First-principles data

With r²SCAN, we obtain for a Si vacancy with added H near the interface of SiO2 on Si(001) (model 3) (3.4 angstroms inside the silicon from interface 1) (remark: one site in one model; this method missed its lab check) a Si-H bond length, charge state -1 of 1.498 Å, a silicon–hydrogen harmonic stretching wavenumber, charge state -1 of 2044 1/cm, an anharmonic Si-H stretch wavenumber, charge state -1 of 1926 1/cm, a harmonic Si-D stretching-mode wavenumber in the -1 charge state of 1471 1/cm and an anharmonic Si-deuterium stretching vibrational frequency in the -1 charge state of 1410 1/cm.